Calculated properties

When Li on Al's site next to Mg on Al's site in wurtzite AlN [P63mc] (charge -1, spin 1, about Cs symmetry, nucleus: Al with 4 N at 1.87 to 1.91 Å, 5.0 Å from the atom with the most spin) is calculated with hybrid DFT (HSE06) (remark: the isotropic part lacks core polarization), the isotropic ²⁷Al hyperfine coupling a is -11.9 MHz and the axial ²⁷Al hyperfine coupling b (A∥ = a + 2b) is 0.62 MHz. When interstitial Ir in α-Al2O3 [R-3c] (charge -2, spin 1/2, about C1 symmetry, nucleus: Al with 4 O at 1.78 to 1.92 Å and 1 Ir at 2.21 Å, 2.21 Å from the atom with the most spin) is calculated with hybrid DFT (HSE06) (remark: a lower, rearranged state exists; the isotropic part lacks core polarization), the isotropic ²⁷Al hyperfine coupling a is -14.9 MHz and the axial ²⁷Al hyperfine coupling b (A∥ = a + 2b) is 0.72 MHz.